crystal; space group; method; remark; result
ScIn₂AlN₄; #65; PBEsol; doubtful; static k value 83
Ti6Mn4FeRu; I4/mmm; PET-OMat-S (machine-learned potential); -; enthalpy of formation -0.4 eV per atom